Relaxed structures from a DFT study of As on N's site at the threading screw (c-type) dislocation in AlN (P63mc)

They can include metastable forms and reference structures, such as a clean host or a free molecule. Learned potentials proposed many of the starting structures, and made any amorphous part.

The defect in the dipole's cell (Al336AsN335, charge +1, net moment 1 μB), relaxed in r2SCAN:
672
Lattice="17.0646 -18.8737 2.4891 20.2065 18.8737 -2.4891 0 0 9.9566" pbc="T T T"
N 26.651 11.69 -1.419
N 17.389 11.667 -1.296
N 20.472 11.69 -1.187
N 23.562 11.7 -1.231
N 15.854 14.326 -1.25
N 18.926 14.398 -1.057
Al 14.234 9.88 -0.993
N 22.021 14.405 -1.027
Al 26.673 9.89 -0.882
Al 15.801 7.216 -0.814
Al 25.107 7.206 -0.771
Al 15.811 12.526 -0.775
N 20.461 17.105 -0.758
Al 17.36 9.872 -0.744
Al 23.564 9.895 -0.694
Al 25.128 12.584 -0.67
Al 17.341 4.501 -0.564
Al 23.554 4.502 -0.564
Al 18.901 7.184 -0.648
Al 22.005 7.193 -0.636
Al 20.461 9.884 -0.645
Al 18.916 12.573 -0.591
Al 22.021 12.584 -0.558
Al 20.445 4.496 -0.489
Al 17.362 15.251 -0.446
Al 20.472 15.272 -0.354
N 34.341 1.799 -0.205
N 4.913 4.514 -0.095
Al 1.804 0.887 0.115
Al 4.902 0.889 0.105
N 7.979 4.627 0.107
Al 14.108 -0.922 0.19
Al 26.489 -0.899 0.163
Al 35.957 0.879 0.177
N 31.078 1.776 0.227
N 9.334 2.086 0.183
N 32.828 4.498 0.233
Al 7.944 0.934 0.259
Al 32.79 0.867 0.352
N 9.599 7.223 0.415
Al 15.763 -3.581 0.485
Al 25.055 -3.592 0.509
Al 6.455 3.603 0.492
N 11.069 -4.501 0.6
N 11.157 4.514 0.595
N 11.159 9.92 0.57
Al 29.675 -1.425 0.659
Al 11.062 1.508 0.678
N 29.711 4.537 0.656
N 29.77 -4.518 0.757
Al 12.666 -3.527 0.821
Al 7.979 6.36 0.819
N 12.708 7.215 0.774
Al 26.594 -6.344 0.923
Al 31.306 3.598 0.943
Al 9.447 3.781 0.891
N 28.184 7.211 0.859
N 14.258 9.908 0.907
Al 28.07 -3.78 0.958
N 12.871 1.967 1.036
N 28.072 1.951 1.045
N 26.635 9.889 1.018
N 7.987 -4.479 1.059
N 14.277 4.558 1.098
N 26.573 4.564 1.068
N 15.814 7.212 1.085
N 25.065 7.218 1.125
N 15.83 12.578 1.118
Al 11.136 -6.283 1.178
N 31.402 -1.928 1.219
N 9.573 -1.727 1.228
Al 11.116 6.311 1.179
N 17.369 9.889 1.153
N 23.539 9.908 1.206
N 25.098 12.604 1.232
Al 9.576 -8.985 1.314
Al 29.74 -6.31 1.33
N 17.339 4.473 1.335
N 23.516 4.498 1.336
Al 29.778 6.317 1.268
N 18.899 7.179 1.251
N 21.985 7.193 1.265
Al 12.673 9.004 1.341
N 20.453 9.895 1.254
N 18.92 12.599 1.308
N 22.007 12.606 1.341
N 4.912 -4.47 1.356
N 20.431 4.475 1.412
N 17.385 15.298 1.447
Al 9.573 -3.609 1.513
N 6.438 -1.768 1.538
N 25.041 1.819 1.486
Al 28.162 3.733 1.503
Al 28.224 8.999 1.457
Al 14.231 11.693 1.515
N 20.469 15.304 1.544
Al 8.024 -6.293 1.551
Al 29.627 1.189 1.557
N 15.762 1.748 1.57
N 18.868 1.769 1.647
N 21.969 1.778 1.635
Al 12.7 3.685 1.561
Al 14.233 6.345 1.583
Al 26.642 6.348 1.611
Al 15.791 9.003 1.64
Al 31.337 -3.675 1.707
N 3.359 -1.766 1.688
N 34.404 -1.769 1.707
Al 25.103 9.004 1.708
Al 26.66 11.661 1.665
Al 17.332 6.293 1.812
Al 23.544 6.31 1.833
Al 18.902 8.979 1.808
Al 22.005 8.993 1.831
Al 17.364 11.667 1.782
Al 23.565 11.69 1.849
Al 15.823 14.34 1.809
Al 6.48 -3.603 1.924
N 20.393 -0.923 1.948
N 23.454 -0.92 1.948
Al 15.766 3.605 1.909
Al 25.082 3.644 1.896
Al 20.442 6.291 1.899
Al 20.464 11.681 1.89
N 17.288 -0.931 1.974
N 26.364 -0.839 2.003
N 29.188 -0.461 2.048
N 1.797 0.927 2.016
N 4.902 0.936 2.011
Al 18.921 14.368 2.023
Al 3.372 -3.597 2.093
N 14.085 -0.977 2.11
N 7.949 0.95 2.124
N 35.947 0.924 2.071
Al 26.584 0.985 2.086
Al 18.875 3.599 2.057
Al 21.983 3.607 2.052
Al 22.022 14.379 2.051
N 18.865 -3.615 2.244
Al 7.889 -0.878 2.232
Al 10.671 -0.701 2.213
Al 14.13 0.946 2.182
N 32.778 0.93 2.248
N 18.863 -14.377 2.35
N 21.978 -3.614 2.256
Al 32.776 -0.979 2.345
Al 17.306 0.909 2.32
Al 20.417 0.911 2.335
Al 23.519 0.924 2.288
Al 20.469 17.068 2.313
N 20.428 -6.297 2.433
N 15.749 -3.62 2.38
N 25.088 -3.596 2.412
Al 1.812 -0.907 2.403
Al 4.904 -0.905 2.351
Al 35.969 -0.916 2.422
N 10.979 1.016 2.447
N 6.472 3.629 2.398
N 15.736 -14.385 2.451
N 17.311 -11.694 2.526
N 20.424 -11.677 2.495
N 18.872 -8.993 2.523
N 17.316 -6.304 2.487
N 23.548 -6.292 2.537
N 23.524 -11.633 2.616
N 15.764 -9.008 2.635
N 21.982 -8.972 2.558
Al 18.847 -1.784 2.644
Al 21.931 -1.78 2.643
Al 27.947 -1.621 2.594
N 14.197 -11.686 2.703
N 14.209 -6.341 2.688
N 12.637 -3.68 2.727
Al 15.73 -1.77 2.717
Al 24.957 -1.759 2.723
Al 3.355 1.786 2.694
N 8.025 6.338 2.718
N 25.108 -8.968 2.75
N 26.666 -6.26 2.824
N 28.178 -3.488 2.839
Al 6.437 1.793 2.786
Al 34.403 1.752 2.84
N 9.55 3.708 2.75
N 31.304 3.659 2.836
Al 17.317 -15.296 2.902
Al 20.422 -15.291 2.872
N 12.647 -8.992 2.887
Al 20.419 -4.48 2.898
Al 18.876 -12.597 3.046
N 11.086 -11.672 2.998
Al 17.321 -4.483 2.957
Al 23.525 -4.474 2.986
Al 4.907 4.492 2.98
Al 14.209 -15.302 3.08
Al 21.972 -12.579 3.091
Al 17.332 -9.902 3.15
Al 20.427 -9.885 3.113
Al 18.878 -7.187 3.068
Al 21.976 -7.172 3.097
N 11.089 -6.301 3.079
Al 9.49 1.862 3.054
N 11.157 6.288 3.079
Al 15.772 -12.601 3.15
Al 23.518 -9.856 3.233
N 9.539 -8.984 3.213
Al 15.788 -7.209 3.191
N 29.78 -6.223 3.23
Al 14.24 -4.539 3.171
Al 7.975 4.532 3.237
N 29.741 6.306 3.168
N 12.712 8.979 3.241
Al 14.23 -9.895 3.33
Al 25.08 -7.168 3.29
Al 26.627 -4.437 3.294
Al 12.723 -1.958 3.314
Al 32.897 4.52 3.293
Al 12.672 -12.585 3.395
N 9.43 -3.717 3.383
Al 31.423 1.893 3.365
N 28.095 3.738 3.392
N 28.196 8.996 3.356
N 14.292 11.66 3.413
Al 26.636 -9.862 3.492
Al 12.682 -7.201 3.476
N 7.963 -6.323 3.452
N 29.652 1.358 3.451
N 12.666 3.529 3.458
N 14.248 6.275 3.478
N 26.611 6.344 3.511
Al 9.565 7.201 3.485
N 15.818 8.971 3.538
Al 11.127 -9.887 3.622
Al 28.193 -7.16 3.622
N 31.391 -3.551 3.613
N 25.085 9.005 3.608
Al 11.126 9.891 3.649
N 26.643 11.677 3.565
Al 11.104 -4.512 3.666
Al 11.072 4.504 3.693
Al 29.766 4.519 3.735
N 17.35 6.265 3.711
N 23.533 6.29 3.735
N 18.918 8.968 3.707
N 22.004 8.987 3.732
N 17.396 11.661 3.676
N 23.56 11.704 3.749
N 15.891 14.346 3.698
Al 9.572 -7.202 3.836
Al 29.742 -4.427 3.84
N 6.437 -3.568 3.834
N 10.966 -1.362 3.805
N 15.782 3.562 3.8
N 25.062 3.606 3.804
N 20.447 6.272 3.799
N 20.475 11.687 3.791
Al 12.663 7.191 3.863
Al 28.218 7.211 3.933
N 18.946 14.387 3.924
N 3.351 -3.566 3.993
N 26.542 0.933 3.963
N 18.882 3.571 3.955
N 21.978 3.576 3.952
Al 14.238 9.867 3.988
N 22.03 14.405 3.952
N 7.909 -0.859 4.079
N 14.119 0.866 4.096
Al 28.009 2.02 4.095
Al 26.666 9.884 4.102
Al 7.976 -4.588 4.176
Al 9.291 -2.049 4.209
N 17.303 0.875 4.213
N 20.42 0.879 4.234
N 23.517 0.885 4.192
Al 14.195 4.486 4.152
Al 26.61 4.594 4.183
Al 15.779 7.182 4.163
Al 25.089 7.226 4.212
Al 17.356 9.862 4.231
Al 15.827 12.533 4.187
N 20.499 17.105 4.215
N 1.806 -0.874 4.301
N 4.888 -0.87 4.25
N 32.839 -0.878 4.261
N 35.978 -0.873 4.313
Al 12.448 1.763 4.25
Al 18.889 7.179 4.328
Al 21.993 7.197 4.344
Al 20.456 9.882 4.333
Al 23.558 9.901 4.287
Al 25.128 12.587 4.309
Al 4.914 -4.497 4.436
Al 17.311 4.489 4.412
Al 23.53 4.517 4.419
Al 18.922 12.566 4.388
Al 22.022 12.586 4.421
N 18.884 -1.814 4.542
N 21.992 -1.811 4.543
Al 20.429 4.495 4.49
Al 17.396 15.252 4.525
Al 31.371 -1.914 4.633
N 15.8 -1.827 4.611
N 25.123 -1.791 4.62
N 3.376 1.813 4.595
Al 15.701 1.801 4.59
Al 25.061 1.851 4.593
Al 20.487 15.273 4.621
Al 6.441 -1.802 4.676
Al 34.425 -1.816 4.736
N 6.517 1.816 4.688
Al 18.856 1.805 4.717
Al 21.971 1.811 4.713
N 34.408 1.804 4.744
N 17.31 -15.266 4.801
N 20.425 -15.259 4.772
N 20.446 -4.499 4.799
Al 3.361 -1.803 4.773
N 18.876 -12.579 4.946
N 17.331 -4.511 4.856
N 23.589 -4.486 4.89
N 9.699 1.864 4.911
N 4.935 4.503 4.883
N 14.192 -15.276 4.976
N 21.988 -12.563 4.992
N 17.328 -9.902 5.05
N 20.438 -9.88 5.015
N 18.886 -7.197 4.968
N 22.004 -7.178 4.999
Al 17.34 -0.884 5.047
Al 20.429 -0.883 5.029
Al 23.524 -0.865 5.044
Al 26.599 -0.746 5.033
N 15.759 -12.585 5.051
N 23.549 -9.861 5.131
N 15.788 -7.234 5.091
N 14.267 -4.619 5.066
N 12.913 -2.078 5.147
As 29.006 -1.389 5.091
Al 1.821 0.887 5.093
Al 4.937 0.886 5.094
N 8.055 4.522 5.127
Al 17.313 -17.094 5.211
N 14.21 -9.889 5.23
N 25.127 -7.178 5.187
N 26.755 -4.465 5.2
Al 14.304 -0.926 5.218
Al 8.13 0.928 5.188
Al 35.988 0.88 5.153
N 31.417 1.935 5.226
N 32.868 4.545 5.195
N 12.652 -12.559 5.29
Al 18.887 -3.581 5.322
Al 21.994 -3.578 5.331
Al 18.874 -14.395 5.427
N 26.672 -9.875 5.39
N 12.652 -7.209 5.378
Al 15.791 -3.597 5.446
Al 32.918 0.885 5.365
N 9.609 7.2 5.383
Al 15.771 -14.402 5.528
N 11.095 -9.889 5.522
N 28.25 -7.188 5.521
Al 20.434 -6.277 5.512
Al 25.119 -3.563 5.503
Al 6.478 3.585 5.486
N 11.158 9.882 5.547
Al 17.331 -11.701 5.604
Al 20.426 -11.685 5.572
Al 18.882 -8.987 5.6
Al 21.977 -8.97 5.638
Al 17.339 -6.29 5.561
Al 23.541 -6.269 5.619
N 11.091 -4.504 5.564
N 11.177 4.506 5.586
N 29.74 4.504 5.639
Al 23.514 -11.661 5.702
Al 15.795 -9.008 5.715
N 9.543 -7.198 5.736
N 29.885 -4.532 5.75
Al 11.188 -1.496 5.653
Al 29.744 1.252 5.745
Al 14.235 -11.683 5.779
Al 25.084 -8.976 5.825
Al 14.27 -6.351 5.782
Al 9.578 3.534 5.812
Al 8.016 6.299 5.789
N 12.705 7.191 5.76
N 28.19 7.208 5.833
Al 26.65 -6.286 5.886
Al 12.802 -3.773 5.855
N 28.035 1.928 5.941
N 14.269 9.869 5.886
Al 12.682 -8.996 5.965
N 9.379 -1.957 6.02
Al 31.388 3.667 5.966
N 14.265 4.485 6.034
N 26.648 9.905 6
Al 11.128 -11.677 6.082
Al 11.134 -6.301 6.144
N 7.974 -4.546 6.08
Al 28.277 -3.68 6.052
N 26.606 4.546 6.08
N 15.812 7.18 6.059
N 25.078 7.214 6.11
N 17.379 9.859 6.129
N 15.866 12.509 6.084
N 12.679 1.737 6.196
Al 11.112 6.286 6.169
Al 29.779 6.305 6.236
N 18.906 7.17 6.228
N 21.995 7.185 6.245
N 20.461 9.889 6.234
N 23.548 9.908 6.186
N 25.112 12.613 6.208
Al 9.579 -8.988 6.291
Al 29.774 -6.325 6.314
N 4.914 -4.464 6.335
N 17.342 4.472 6.314
N 23.538 4.476 6.319
Al 12.676 8.98 6.319
N 18.93 12.587 6.289
N 22.016 12.606 6.32
N 20.443 4.469 6.39
Al 28.231 9 6.434
N 17.397 15.284 6.432
Al 9.551 -3.675 6.54
N 31.577 -1.818 6.534
N 25.107 1.745 6.502
N 15.811 1.774 6.494
Al 12.677 3.617 6.489
Al 28.192 3.665 6.502
Al 14.229 6.295 6.537
Al 14.253 11.645 6.491
N 20.484 15.302 6.52
Al 8.019 -6.335 6.555
N 34.524 -1.78 6.638
N 6.489 -1.739 6.572
N 18.89 1.768 6.619
N 21.995 1.765 6.615
Al 26.657 6.339 6.599
Al 15.796 8.974 6.614
Al 26.685 11.691 6.643
Al 31.404 -3.691 6.733
N 3.383 -1.761 6.674
Al 25.114 9.007 6.688
Al 17.338 6.287 6.791
Al 23.557 6.297 6.812
Al 18.912 8.967 6.787
Al 22.014 8.988 6.81
Al 17.386 11.629 6.761
Al 23.578 11.693 6.826
Al 15.888 14.236 6.813
Al 6.487 -3.598 6.904
N 20.438 -0.927 6.928
N 23.552 -0.939 6.934
Al 15.774 3.607 6.886
Al 25.11 3.606 6.877
Al 20.45 6.285 6.878
Al 20.476 11.675 6.869
N 26.727 -1.009 6.981
N 17.34 -0.932 6.952
N 1.82 0.929 6.995
N 4.945 0.938 6.989
Al 18.885 3.598 7.032
Al 21.996 3.597 7.033
Al 18.939 14.36 7
Al 22.038 14.379 7.029
N 17.317 -17.064 7.112
Al 3.381 -3.594 7.076
N 14.3 -0.94 7.082
Al 26.697 0.903 7.11
N 35.976 0.928 7.059
N 8.154 0.985 7.109
N 18.884 -3.616 7.223
N 21.998 -3.62 7.229
Al 8.122 -0.94 7.178
Al 30.245 -0.754 7.25
Al 11.565 0.725 7.179
Al 14.354 0.887 7.191
N 32.891 0.923 7.244
N 18.876 -14.378 7.328
Al 4.945 -0.902 7.334
Al 17.345 0.909 7.293
Al 20.438 0.908 7.314
Al 23.548 0.906 7.278
Al 20.497 17.064 7.3
N 15.755 -14.378 7.428
N 20.435 -6.301 7.411
N 15.774 -3.623 7.352
N 25.122 -3.638 7.391
N 11.275 -0.993 7.414
Al 1.841 -0.905 7.384
Al 33.068 -0.917 7.381
Al 36.037 -0.913 7.405
N 6.493 3.625 7.382
N 17.318 -11.692 7.504
N 20.433 -11.683 7.474
N 18.877 -8.995 7.501
N 21.989 -8.986 7.538
N 17.325 -6.308 7.462
N 23.551 -6.303 7.517
N 23.545 -11.672 7.598
N 15.77 -9.003 7.615
Al 18.883 -1.785 7.625
Al 21.98 -1.787 7.619
N 29.825 0.987 7.611
N 14.209 -11.67 7.68
N 25.104 -8.999 7.721
N 14.225 -6.329 7.682
N 12.697 -3.697 7.713
Al 15.807 -1.788 7.738
Al 25.101 -1.779 7.674
Al 3.38 1.787 7.668
Al 6.508 1.775 7.721
N 9.606 3.689 7.717
N 8.036 6.345 7.681
Al 20.436 -15.293 7.85
N 26.659 -6.344 7.774
Al 34.435 1.779 7.849
Al 17.33 -15.295 7.879
N 12.649 -8.987 7.865
Al 17.336 -4.489 7.932
Al 20.432 -4.483 7.876
N 28.234 -3.754 7.895
N 31.319 3.632 7.859
Al 14.228 -15.293 8.045
Al 18.882 -12.598 8.025
N 11.092 -11.67 7.982
Al 18.883 -7.189 8.046
N 11.094 -6.277 8.045
Al 23.531 -4.482 7.966
Al 12.757 -1.851 8.014
Al 4.918 4.483 7.962
Al 15.779 -12.596 8.128
Al 21.98 -12.593 8.072
Al 17.335 -9.901 8.13
Al 20.43 -9.891 8.092
Al 21.978 -7.182 8.076
N 11.16 6.307 8.07
N 29.74 6.29 8.136
Al 23.523 -9.886 8.208
N 9.544 -8.97 8.192
Al 15.798 -7.206 8.179
N 29.797 -6.333 8.212
Al 14.271 -4.525 8.198
Al 31.309 1.809 8.218
Al 8.003 4.544 8.167
N 12.71 8.99 8.219
Al 14.235 -9.886 8.311
Al 25.07 -7.208 8.262
Al 26.595 -4.561 8.27
Al 28.188 -1.99 8.343
Al 9.517 1.966 8.304
Al 32.905 4.501 8.294
N 28.198 8.989 8.333
Al 12.691 -12.564 8.377
Al 12.685 -7.193 8.45
N 8.004 -6.266 8.449
N 9.585 -3.516 8.437
N 28.182 3.574 8.396
N 12.817 3.727 8.359
N 14.287 6.331 8.438
N 14.27 11.674 8.393
Al 26.632 -9.89 8.468
N 26.639 6.298 8.493
Al 9.565 7.202 8.469
N 15.823 8.994 8.515
Al 11.128 -9.882 8.603
Al 28.186 -7.209 8.603
N 31.466 -3.804 8.578
N 25.097 8.994 8.584
Al 11.121 9.886 8.627
Al 11.178 -4.495 8.663
Al 11.143 4.516 8.651
Al 29.783 4.51 8.716
N 17.361 6.277 8.693
N 23.546 6.277 8.71
N 18.921 8.972 8.688
N 22.009 8.984 8.71
Al 9.59 -7.186 8.826
Al 29.79 -4.57 8.827
N 6.469 -3.554 8.794
N 29.931 -1.456 8.827
N 11.276 1.375 8.78
N 15.813 3.576 8.796
N 25.088 3.567 8.77
N 20.456 6.271 8.777
Al 12.678 7.207 8.83
N 18.901 3.572 8.931
N 21.994 3.571 8.93
Al 28.225 7.202 8.916
N 3.371 -3.566 8.974
N 26.669 0.821 9.008
N 14.334 0.868 9.04
Al 8.059 -4.479 9.133
N 8.133 -0.858 9.092
Al 28.268 1.828 9.113
Al 26.655 4.522 9.138
Al 9.81 -1.755 9.243
N 4.947 -0.869 9.227
N 32.983 -0.89 9.235
N 17.356 0.875 9.193
N 20.441 0.877 9.212
N 23.542 0.872 9.171
Al 12.954 2.056 9.18
Al 14.275 4.593 9.15
Al 31.606 -2.099 9.322
N 1.83 -0.875 9.282
N 36.011 -0.881 9.306
Al 4.946 -4.487 9.411
N 18.849 -1.814 9.524
N 21.951 -1.82 9.513
Al 6.552 -1.795 9.59
N 15.718 -1.812 9.639
N 25.024 -1.843 9.561
N 3.35 1.815 9.568
N 6.442 1.833 9.618
Al 15.807 1.808 9.63
Al 25.12 1.816 9.552
N 20.437 -15.258 9.749
Al 3.399 -1.802 9.744
Al 18.89 1.808 9.703
Al 21.994 1.809 9.692
N 17.32 -15.262 9.78
N 17.301 -4.504 9.834
N 20.42 -4.502 9.777
Al 34.483 -1.83 9.771
N 14.205 -15.266 9.948
N 18.876 -12.577 9.925
N 18.871 -7.195 9.948
N 23.533 -4.509 9.866
N 12.538 -1.858 9.871
N 15.76 -12.58 10.028
N 21.989 -12.571 9.972
N 17.319 -9.893 10.03
N 20.431 -9.883 9.993
N 21.984 -7.188 9.976
Al 17.298 -0.882 10.036
Al 20.403 -0.885 10.005
Al 23.483 -0.884 10.005
N 23.538 -9.875 10.107
N 15.761 -7.206 10.076
N 14.185 -4.519 10.089
Al 17.333 -17.089 10.192
N 14.204 -9.887 10.21
N 25.087 -7.224 10.163
N 26.591 -4.618 10.154
N 27.914 -2.074 10.208
N 12.653 -12.573 10.277
N 12.637 -7.2 10.348
Al 18.864 -3.58 10.301
Al 21.964 -3.581 10.311
Al 18.881 -14.393 10.406
N 26.665 -9.881 10.37
Al 15.778 -14.395 10.505
N 11.093 -9.89 10.501
N 28.218 -7.201 10.507
Al 17.325 -6.282 10.544
Al 20.421 -6.278 10.49
Al 17.329 -11.695 10.582
Al 20.426 -11.687 10.551
Al 18.876 -8.986 10.579
Al 21.971 -8.976 10.615
Al 23.52 -6.285 10.592
Al 23.516 -11.668 10.673
Al 15.782 -8.993 10.694
N 9.546 -7.191 10.723
Al 14.233 -11.684 10.76
Al 25.069 -8.996 10.805
Al 14.227 -6.296 10.753
Al 12.678 -8.987 10.943
Al 11.125 -11.682 11.055
N 17.294 -17.065 12.092
